MnFe2PdNi2 [P4/mmm, #123], (110) surface, 5.5 Å film / r²SCAN+rVV10 / net magnetic moment μ 2.01 μ_B/atom
Zr3VO [Cmcm, #63] / r2SCAN meta-GGA / net magnetic moment μ 0.45 μ_B/atom
Ti3VO8 [Immm, #71], (001) surface, 9.7 Å film / HSE06 hybrid DFT / net magnetic moment μ 0.08 μ_B/atom
Ce2Ni2Sn [Immm] / r2SCAN meta-GGA / net magnetic moment μ 0.24 μ_B/atom
L21 GdCu2In, (110) surface, 7.0 Å film / DFT (PBEsol) / net magnetic moment μ 1.83 μ_B/atom
Ir2CoAl [P3m1, #156], (11-20) surface, 4.1 Å film / DFT-LDA / net magnetic moment μ 0.25 μ_B/atom
SrCeI4 [C2/c, #15] / r2SCAN meta-GGA / net magnetic moment μ 0.31 μ_B/atom
PtNi5 [P-3m1], (10-10) surface, 6.6 Å film / DFT (PBEsol) / net magnetic moment μ 0.63 μ_B/atom
MgNbCo2 [Fm-3m, #225], (110) surface, 8.4 Å film / r²SCAN+rVV10 / net magnetic moment μ 0.37 μ_B/atom
RhCo2Ni [P3m1], (11-20) surface, 5.1 Å film / r2SCAN meta-GGA / net magnetic moment μ 1.42 μ_B/atom
CsCuF3 [P4/mbm, #127] / PBEsol+D3 / net magnetic moment μ 0.02 μ_B/atom
TaWCo4 [P-3m1, #164], (10-10) surface, 4.0 Å film / EV93 / net magnetic moment μ 0.47 μ_B/atom
Tb2Fe2CSi2 [C2/m, #12] / HSE06 hybrid DFT / net magnetic moment μ 1.78 μ_B/atom
GdCuGe [P6_3/mmc, #194], (11-20) surface, 8.4 Å film / HSE06 hybrid DFT / net magnetic moment μ 2.35 μ_B/atom
Mn2CoSn [F-43m], (110) surface, 4.2 Å film / optPBE-vdW (remark: doubtful: the cells may be in different spin or electronic states, so their differences needn't come from the stated change) / net magnetic moment μ 2.10 μ_B/atom
PtCo2RuAl4 [I4/mmm, #139] / DFT (PBEsol) / net magnetic moment μ 0.01 μ_B/atom
YbPdZn, (001) thin film, about 8 Å thick, with Ce for the outermost Yb / DFT (PBEsol) / net magnetic moment μ 0.19 μ_B/atom
CoPt2Ni [Pmm2, #25], (110) surface, 6.5 Å film / HSEsol (remark: doubtful: the cells may be in different spin or electronic states, so their differences needn't come from the stated change) / net magnetic moment μ 1.02 μ_B/atom
NiPtO3 [R-3, #148] / r2SCAN meta-GGA (remark: not the ground state) / net magnetic moment μ 0.40 μ_B/atom
LaFe2AlO6 [Imm2, #44] / DFT (PBEsol) / net magnetic moment μ 0.59 μ_B/atom
NiPt [I4_1/amd, #141] / DFT-LDA / net magnetic moment μ 0.45 μ_B/atom; vs lab value: NiPt (disordered, Fm-3m): saturation moment per atom 0.25 μB (disordered, vibrating sample magnetometer)
CoPd2Ni5 [Immm, #71] / DFT (PBEsol) / net magnetic moment μ 0.69 μ_B/atom
Ni5Cu [P4/mmm, #123], (101) surface, 7.2 Å film / DFT-LDA / net magnetic moment μ 0.51 μ_B/atom
Sc2Cr2CSi2 [C2/m, #12], (100) surface, 8.5 Å film / r2SCAN meta-GGA / net magnetic moment μ 0.66 μ_B/atom
Co3Pd [P63/mmc], (0001) surface, 8.2 Å film / r2SCAN meta-GGA / net magnetic moment μ 1.52 μ_B/atom
MoMnIrSi [F-43m, #216], (110) surface, 4.2 Å film / PBEsol+SOC (remark: doubtful) / net magnetic moment μ 0.61 μ_B/atom
MgVN2 [R-3m, #166], (11-20) surface, 5.8 Å film / SCAN+rVV10 / net magnetic moment μ 0.25 μ_B/atom
vanadium diselenide [P6_3/mmc, #194] / r²SCAN+D3(BJ) / net magnetic moment μ 0.34 μ_B/atom
Mo3WReS9Te [Cm, #8] / r²SCAN+D3(BJ) / net magnetic moment μ 0.04 μ_B/atom
B2 zirconium cobalt [Pm-3m, #221], (110) surface, 6.7 Å film / DFT (PBEsol) (remark: not the ground state) / net magnetic moment μ 0.02 μ_B/atom
Co2PdNi2 [R-3m, #166] / DFT-LDA / net magnetic moment μ 0.95 μ_B/atom
V2Ni3 [Cmcm, #63], (001) surface, 8.2 Å film / DFT (PBEsol) / net magnetic moment μ 0.02 μ_B/atom